Simulation summary

- NbOClI monolayer adopting the NbOI₂ structure, bridging Cl and I alternating, metals dimerized across Cl, lowest form kept from a search in a 1×1 cell, on the polar form's lattice, space group P2/m: r2SCAN+rVV10 (remark: not checked against measurements; only roughly relaxed, and may have returned to the polar or another known form) ΔE relative to the polar phase 5 meV per 8-atom cell, magnitude of the vacuum-level offset between its two sides 0.00 V, geometric thickness (between the outermost planes of atomic centers) 3.92 Å
- the aqueous cleavage of the Si-O bond of Si(OH)2-O in the ring Si(OH)2O(SiH2O)2 (a cluster model of strained SiO2) by H2PO4⁻, 3 further explicit waters, etchant at 1 mol/L, associative path: PBE0-D3(BJ)/SMD//B3LYP-D4 (remark: this method missed its lab check; the change with temperature is unreliable) decadic logarithm of the Eyring–Polanyi rate per bond in s⁻¹ at 80 °C with etchant at 1 mol dm⁻³ 3.0, decadic logarithm of the Eyring–Polanyi rate per bond in s⁻¹ at 160 °C with etchant at 1 mol dm⁻³ 2.9